Computed values

formula	symmetry	case	theory	remark	result
AgTl5	P4/mmm	-	PET-OMAD-S (machine-learned potential)	-	mean atomic volume 26 Å³ per atom
intermetallic WMo	Cmm2	biaxial ε_∥ = +2%, (001) plane	EAM (force field)	-	E_strained − E_unstrained 18.69 meV per atom; average in-plane normal stress (+ tensile, − compressive) 9.111 GPa
Mo3CrAl2C2 (molybdenum chromium aluminum carbide)	P3m1	+6.75% [1-100]/[11-20] shear strain	r2SCAN	doubtful: two programs disagree under PBEsol	optical reflectivity at a wavelength of 589 nm 43.37 %; absorption index k at 589 nm 2.280
Mn2Ti3AlS8 (manganese titanium aluminum sulfide)	R-3m	-	PET-OMat-S (machine-learned potential)	-	polycrystalline shear modulus in the Voigt-Reuss-Hill approximation 27.93 GPa; Young's modulus (Voigt–Reuss–Hill average) 74.25 GPa; C11 107.4 GPa; C12 49.62 GPa; C13 51.90 GPa; C33 135.3 GPa
BiSb3SeTe5	-	sheet, +4% uniaxial strain in its plane, at right angles to a shortest lattice vector	r2SCAN	-	directional harmonic mean hole mass ⟨1/m_h*⟩⁻¹ 0.387 m_e; E_strained − E_unstrained 7.345 meV per atom; 2D uniaxial stress σ (positive in tension) 1.649 N/m
intermetallic PdCu2Zn2	R-3m	-	PET-OMat-S (machine-learned potential)	-	E_form -0.2 eV atom⁻¹
Ti2Ni2SiGe	P21/m	-	HSE06	-	calculated energy gap 0.0 eV
C2H4S2	Pna21	at 4.5 GPa	HSE06+D3	-	calculated energy gap 2.6 eV
In9GaPb2	P4/mmm	-	LDA	-	density of states within about 0.4 eV of the Fermi energy 0.470 states/eV per atom
CaAuCdGe2 (calcium gold cadmium germanide)	I-4m2	cell parameters taken from BaAuCdGe2	r2SCAN	-	calculated energy gap 0.0 eV
MoRu2Ni	P4/mmm	+1.6% uniaxial strain along [100]	r2SCAN	-	c lattice constant 3.624 Å; D_calc 11.10 g/cm³; average nearest-neighbor distance 2.627 Å; smallest first-neighbour distance of molybdenum 2.627 Å; first-shell Mo bond distance (max.) 2.714 Å; average transverse strain -0.492 %
intermetallic MgRhCuZn	Pmmm	-	r2SCAN	-	E_form -0.4 eV atom⁻¹